* monoclinic ZrO<sub>2</sub> in P2<sub>1</sub>/c, La dopant on a Zr site neighboring a Si dopant on a Zr site, charge 0, spin 1/2, about C1 symmetry, nucleus: Zr with 7 O at 2.08 to 2.27 Å, 2.27 Å from the atom with the most spin: HSE06 (remark: a lower, rearranged state exists; the isotropic part is numerically unsure by about 3 MHz; the isotropic part lacks core polarization) isotropic ⁹¹Zr hyperfine coupling a 10.5 MHz
* HfZrO<sub>4</sub> in Pc, Ga dopant on a Hf site neighboring a vacant O site, polar orthorhombic phase, Hf and Zr in alternate (001) planes, charge 0, spin 1/2, on the O site with 2 Hf and 1 Zr at a mean 2.11 Å, about C1 symmetry, nucleus: Zr with 6 O at 2.01 to 2.19 Å, 3.98 Å from the atom with the most spin: PBEsol on HSE06 geometries (remark: this charge is never the stable one; the isotropic part is numerically unsure by about 3 MHz; the isotropic part lacks core polarization) isotropic ⁹¹Zr hyperfine coupling a -21.5 MHz